First-principles data

| formula | system | theory | remark | initial-state O 1s core-level binding energy shift relative to the O average in the defect-free film [eV] | initial-state O 1s core-level binding energy shift relative to the same atom in the defect-free structure [eV] |
|---|---|---|---|---|---|
| low-density non-crystalline InGaZnO₄ (mass density 5.24 g/cm³) | O atom (bonded to 2 In and 2 Zn; 3.39 Å from the defect) at an O vacancy (charge 0; the missing O was bonded to 1 In, 1 Ga and 1 Zn; nearest metals Ga at 1.4 Å, Zn at 1.8 Å, In at 2.2 Å, Zn at 3.0 Å and In at 3.5 Å) | DFT (r2SCAN) | not checked against measurements; a learned potential made the glass; with the core hole its sign may differ | -0.31 | 0.01 |